Computed values

According to HSE06-D3(BJ) on r²SCAN+rVV10 geometries, a bilayer of HfSSe (Se-Hf-S from the bottom) on HfSSe (S-Hf-Se from the bottom) in AbC CaB stacking (sites labeled bottom to top, uppercase for anions and lowercase for cations) (remark: not checked against measurements; sensitive to the layer spacing, which this method didn't relax) has a stacking energy relative to AbC AbC of 132.60 meV per unit cell.
At the r²SCAN+rVV10 level, a parallel bilayer of MgBr2 on ZrSe2 with its upper layer shifted 7/12 of the cell's long diagonal from AbC CaB stacking (commensurate cell strained to a common lattice, A/B/C lettering from the lowest plane up, upper case for anions, AbC AbC at a shift of 1/3) (remark: not checked against measurements) shows a stacking energy relative to AbC AbC of 14.25 meV per unit cell, an interlayer distance between facing atomic planes of 3.336 Å and an electrostatic potential difference (vacuum above minus vacuum below) of 83.6 mV.
According to r²SCAN+rVV10, a bilayer of ZrSSe (Se-Zr-S from the bottom) on SnSe2 midway between AbC AbC and AbC BcA stacking (sites lettered from the bottom, anions in capitals, strained to a common lattice) (remark: not checked against measurements) has a stacking energy relative to AbC AbC of 21.78 meV per unit cell, an interlayer distance between facing atomic planes of 3.250 Å and an electrostatic potential difference (vacuum above minus vacuum below) of 68.1 mV.
According to rev-vdW-DF2, a parallel bilayer of CdI2 in AbC CaB stacking (sites labeled bottom to top, uppercase for anions and lowercase for cations) (remark: not checked against measurements; sensitive to the choice of valence shells) has a stacking energy relative to AbC AbC of 76.96 meV per unit cell and an interlayer distance between facing atomic planes of 4.145 Å.
According to r²SCAN+rVV10, a bilayer of PtSSe (Se-Pt-S from the bottom) on PtSSe (S-Pt-Se from the bottom) with its upper layer shifted 5/6 of the cell's long diagonal from AbC CaB stacking (A/B/C lettering from the lowest plane up, upper case for anions, AbC AbC at a shift of 1/3) (remark: not checked against measurements) has a stacking energy relative to AbC AbC of 48.24 meV per unit cell and an interlayer distance between facing atomic planes of 3.568 Å.
At the r²SCAN+rVV10 level, a PtS2-supported PtSSe layer (Se-Pt-S bottom to top) in AbC BcA registry (atomic planes listed from the bottom, A/B/C for anions, layers strained to share one in-plane unit cell) (remark: not checked against measurements) shows a stacking energy relative to AbC AbC of 9.44 meV per unit cell, an interlayer distance between facing atomic planes of 3.130 Å, an electrostatic potential difference (vacuum above minus vacuum below) of -592.3 mV, a rigid-layer shear mode frequency of 14.2 cm⁻¹, an interlayer breathing mode frequency in the rigid-layer approximation of 28.4 cm⁻¹ and a bottom-to-top interlayer electron transfer Δn of -4.13 ×10¹² cm⁻².
According to DFT-LDA, a bilayer of PtSSe (S-Pt-Se from the bottom) on ZrS2 in AbC CaB stacking (sites lettered from the bottom, anions in capitals, strained to a common lattice) (remark: not checked against measurements) has a stacking energy relative to AbC AbC of 106.46 meV per unit cell, an interlayer distance between facing atomic planes of 3.402 Å and an electrostatic potential difference (vacuum above minus vacuum below) of 860.0 mV.
According to rev-vdW-DF2, a bilayer of SnSSe (S-Sn-Se from the bottom) on HfSe2 midway between AbC AbC and AbC BcA stacking (sites lettered from the bottom, anions in capitals, strained to a common lattice) (remark: not checked against measurements; sensitive to the choice of valence shells) has a stacking energy relative to AbC AbC of 29.33 meV per unit cell and an interlayer distance between facing atomic planes of 3.102 Å.
According to r²SCAN+rVV10, a parallel bilayer of CdBr2 with its upper layer shifted 5/12 of the cell's long diagonal from AbC CaB stacking (A/B/C lettering from the lowest plane up, upper case for anions, AbC AbC at a shift of 1/3) (remark: not checked against measurements) has a stacking energy relative to AbC AbC of 7.72 meV per unit cell and an interlayer distance between facing atomic planes of 3.256 Å.
According to HSE06-D3(BJ) on r²SCAN+rVV10 geometries, a parallel bilayer of CdI2-type ZnBr2 in AbC BcA stacking (sites lettered from the bottom, anions in capitals) (remark: not checked against measurements; sensitive to the layer spacing, which this method didn't relax) has a stacking energy relative to AbC AbC of 2.64 meV per unit cell.
At the r²SCAN+rVV10 level, a bilayer of ZrSSe (Se-Zr-S from the bottom) on ZrSSe (S-Zr-Se from the bottom) midway between AbC AbC and AbC BcA stacking (sites labeled bottom to top, uppercase for anions and lowercase for cations) (remark: not checked against measurements) shows a stacking energy relative to AbC AbC of 27.30 meV per unit cell and an interlayer distance between facing atomic planes of 3.255 Å.
At the rev-vdW-DF2 level, a bilayer of BiTeBr (Te-Bi-Br from the bottom) in AbC CaB stacking (sites labeled bottom to top, uppercase for anions and lowercase for cations) (remark: not checked against measurements; sensitive to the choice of valence shells) shows a stacking energy relative to AbC AbC of 90.11 meV per unit cell and an interlayer distance between facing atomic planes of 3.843 Å.
At the HSE06-D3(BJ) on r²SCAN+rVV10 geometries level, SnSSe (S-Sn-Se from the top) on SnSe2 halfway between AbC AbC and AbC BcA stacking (atomic planes listed from the bottom, A/B/C for anions, layers strained to share one in-plane unit cell) (remark: not checked against measurements; sensitive to the layer spacing, which this method didn't relax) shows a stacking energy relative to AbC AbC of 36.15 meV per unit cell.
At the r²SCAN+rVV10 level, a parallel bilayer of CdCl2 on SnSe2 with its upper layer shifted 1/6 of the cell's long diagonal from AbC CaB stacking (commensurate cell strained to a common lattice, A/B/C lettering from the lowest plane up, upper case for anions, AbC AbC at a shift of 1/3) (remark: not checked against measurements) shows a stacking energy relative to AbC AbC of 39.36 meV per unit cell, an interlayer distance between facing atomic planes of 3.515 Å and an electrostatic potential difference (vacuum above minus vacuum below) of 46.6 mV.
According to DFT-LDA, a bilayer of PtSSe (S-Pt-Se from the bottom) on HfS2 in AbC BcA stacking (sites lettered from the bottom, anions in capitals, strained to a common lattice) (remark: not checked against measurements) has a stacking energy relative to AbC AbC of 41.80 meV per unit cell, an interlayer distance between facing atomic planes of 2.894 Å, an electrostatic potential difference (vacuum above minus vacuum below) of 657.5 mV, a rigid-layer shear mode frequency of 11.8 cm⁻¹ and an interlayer breathing mode frequency in the rigid-layer approximation of 29.8 cm⁻¹.
At the rev-vdW-DF2 level, AbC CaB-stacked SnSSe on PtSe2, with SnSSe ordered Se-Sn-S from the bottom (atomic planes listed from the bottom, A/B/C for anions, layers strained to share one in-plane unit cell) (remark: not checked against measurements; sensitive to the choice of valence shells) shows a stacking energy relative to AbC AbC of 101.34 meV per unit cell and an interlayer distance between facing atomic planes of 3.698 Å.